- TaFe2P2 (P-3m1): GGA-PBEsol formation energy -0.69 eV per atom
- In6GaN2Sb5 (R3m): r²SCAN formation energy 0.14 eV per atom
- sillenite Bi12TiO20: GGA-PBEsol formation energy -1.43 eV per atom
- TiV2TaC4 (P2/m): BEEF-vdW formation energy -0.62 eV per atom
- Hf4O (Pm-3m): SCAN+rVV10 formation energy -1.18 eV per atom
- Ti4InSiN2 (P-6m2): r²SCAN formation energy -1.27 eV per atom
- Ti3S4Se2 (P3m1): vdW-DF2 (remark: doubtful: it includes the strain energy of another functional's geometry) formation energy -1.22 eV per atom
- Fe6BSi2 (P-62m): r²SCAN formation energy -0.27 eV per atom
- Te2BiAsCl2 (Cm): rVV10 formation energy -0.56 eV per atom
- SrAg2SiTe4 (I222): r²SCAN+D4 formation energy -0.56 eV per atom
- Rh5Cu3 (Cmmm): DFT-LDA (remark: doubtful: it includes the strain energy of another functional's geometry) formation energy 0.14 eV per atom
- SrPdSi2 (Cmcm): HSE formation energy -0.64 eV per atom
- Cs2ThI6 (Fm-3m): PET-OMat-S (machine-learned potential) formation energy -1.58 eV per atom
- BaIn6Sn2 (P4/mmm): AM05 (remark: doubtful: it includes the strain energy of another functional's geometry) formation energy -0.16 eV per atom
- K3NbSe2Te2 (Fmm2): optB88-vdW (remark: doubtful: it includes the strain energy of another functional's geometry) formation energy -1.05 eV per atom
- Sc4PdPt2Ga (R-3m): GGA-PBEsol formation energy -1.00 eV per atom
- La4AuAg2In (R-3m): HSE (remark: doubtful: it includes the strain energy of another functional's geometry) formation energy -0.52 eV per atom
- Zr3PtNiAgAl3 (P-6): mBEEF formation energy -0.78 eV per atom
- MnFe2Ni5 (Cmmm): vdW-DF-C09 (remark: doubtful: it includes the strain energy of another functional's geometry) formation energy -0.02 eV per atom
- BaSrCa2As2O (I4mm): HSE formation energy -1.86 eV per atom
- AgMnZnAsTe4 (I-4): PET-OMat-S (machine-learned potential) formation energy -0.11 eV per atom
- TaWMo4RuIr (Pmm2): GGA-PBEsol formation energy -0.08 eV per atom
- CaGa2S4 (I4/m): HSE (remark: doubtful: it includes the strain energy of another functional's geometry) formation energy -1.19 eV per atom
- Mg2ZnSn3O6 (Cm): revTPSS (remark: doubtful: it includes the strain energy of another functional's geometry) formation energy -1.72 eV per atom